Simulation summary

| compound | symmetry | case | theory | remark | result | observed |
|---|---|---|---|---|---|---|
| Ca2RhZn3 | R-3m | - | r2SCAN+rVV10 | - | heat of formation -0.4 eV atom⁻¹ | - |
| Cd2ZnTe3 | Cc, monoclinic | - | r2SCAN | - | heat of formation -0.6 eV atom⁻¹ | - |
| SrMg5Pt2 | Immm, orthorhombic | - | r2SCAN+rVV10 | - | elastic shear modulus 25 GPa; Young's modulus of elasticity 65 GPa | - |
| LiCdInSe3 | P21, monoclinic | - | r2SCAN+rVV10 | - | specific surface energy of the easiest face in its most favourable termination 0.39 J/m² | - |
| CsEuAsTe3 | P21/c | (111) surface | r2SCAN+rVV10 | - | specific surface energy 0.3 J/m² | - |
| Sr3Ge2B6O16 | P-1, triclinic | (0 1 1)-oriented surface | r2SCAN+rVV10 | - | electron affinity (semilocal DFT) 1.77 eV; ionization energy (IE) calculated with a semilocal XC functional 7.09 eV | - |
| FeAl2O4 spinel | - | - | r2SCAN | - | incompressibility 208 GPa | bulk modulus = 210.3 GPa (hercinite, adiabatic) |
| theta-TaN | P-6m2, hexagonal | - | PBEsol | - | magnetization M 0.0 Bohr magnetons per atom | - |
| Ag2CdGeS4 | Pna21, orthorhombic | B_{Ge} | the study of a defect in DD-RSH-CAM (with r2SCAN's lattice and size correction) | - | depth of the defect donor level below the conduction band edge (DD-RSH-CAM functional) 1.74 eV; defect acceptor level above the VBM (DD-RSH-CAM) 0.98 eV; deepest defect level from the nearest band edge (DD-RSH-CAM) 0.98 eV | - |
| La4AgO7 | C2/m | - | HSE06 with spin-orbit coupling where it matters, over all directions | without spin-orbit coupling | conduction-band effective mass 1.04 mₑ | - |
| Bi23WTe24Se24 | P1 | - | r2SCAN+rVV10 | - | mass density 7.27 g/cm^3; E_hull (compound itself excluded from the hull) 79 meV/atom; atomisation energy per atom 2.92 eV atom⁻¹; total density of states (TDOS) at E_F 0.07 per eV per atom | - |
| TiNb4C4 | I4/m, tetragonal | (0 0 1)-oriented surface | RPBE | - | ΔE_O (RPBE) -1.832 eV | - |
| Ca3MgSe4 | P4/mmm, tetragonal | - | the study of doping limits (r2SCAN+rVV10, against HSE06's band edges) | - | E_CBM − E_pin for n-type doping 0.10 eV | - |
| Na6MgZr3Si2O8(PO4)4 | P1, triclinic | (0 1 -1)-oriented surface | r2SCAN+rVV10 | - | specific surface energy 1.0 J/m² | - |
| AgMnVO4 | Pnma, orthorhombic | v_{O}⁰ | r2SCAN+rVV10 | - | change in net magnetic moment per vacancy 0.00 Bohr magnetons | - |
| Dy2Se3 | Pnma, orthorhombic | - | HSE06+D3 | - | atomic volume 23 Å³ per atom | - |
| Ta11MoSi24 | C2, monoclinic | - | r2SCAN | - | magnetization M 0.0 Bohr magnetons per atom | - |
| Bi5Ga2O12 | C2/m, monoclinic | - | r2SCAN | the magnetic order is undecided | magnetization M 0.1 Bohr magnetons per atom | - |
| YAgIn2 | I4/mmm, tetragonal | - | r2SCAN+rVV10 | - | atomic volume 23 Å³ per atom | - |
| V2AlC MAX phase | - | v_{C}⁰ | r2SCAN with the RPA's correction | - | V_C formation energy (RPA-corrected) 2.10 eV | - |
| Hf2Ti2C3 | C2/m, monoclinic | (3 1 -1)-oriented surface | r2SCAN | on (31−1), O next to Hf and Ti, H to C | r²SCAN co-adsorption energy of adjacent H2O fragments -2.27 eV | - |
| TcRu | P-6m2, hexagonal | - | r2SCAN | - | magnetization M 0.0 Bohr magnetons per atom | - |
| TbCu4Al8 | I4/mmm | - | r2SCAN | - | elastic shear modulus 73 GPa; Young's modulus of elasticity 181 GPa | - |
| SiB3 | Imma | - | HSE06 | - | heat of formation 0.0 eV atom⁻¹ | - |